Computed values

r2SCAN gives Ga4Bi2O9 (space group Pbam, No. 55) a modulus of rigidity (G) of 57 GPa and a Young modulus of 145 GPa.